Computed values

compound; method; remark; result
crystalline TaAlN2 on amorphous HfO2 with 7 O/nm² between them; r²SCAN; "a learned potential made the glass; this method failed its lab check"; effective work function 4.357 eV
AgCl(110) deposited on Sb₂AsS₂(201̄); r2SCAN+rVV10 with HSE06 band edges; -; "valence offset (film less substrate) -1.01 eV; conduction offset (film less substrate) 0.74 eV"
Pt₂Si contact to Si(100), with segregated N; r2SCAN with HSE06 band edges; this method failed its lab check; "electron barrier 0.70 eV; hole barrier 0.42 eV"
crystalline Hf3WN4 on amorphous ZrO2 with 2 O/nm² between them; r2SCAN with HSE06 band edges; "a learned potential made the glass; doubtful"; hole barrier 4.20 eV
ThIr₅(0001) grown on AlB₂(0001); r2SCAN+rVV10; -; "work of separation 6.12 J/m²; shortest distance across 2.45 Å; contact potential 0.98 eV"
ScPt contact to H-terminated diamond(100); r2SCAN with HSE06 band edges; this method failed its lab check; "electron barrier 4.91 eV; hole barrier 0.39 eV"
PtSi on Si(110), with segregated Se; r²SCAN; -; interface energy 0.62 J/m²
YSc0.5Lu0.5O3/SrSnO3 on YSc0.5Lu0.5O3(001); a dielectric-dependent hybrid+SOC; -; "hole barrier from the first layer into the second 1.009 eV; calculated first layer's gap 6.707 eV; calculated second layer's gap 4.462 eV"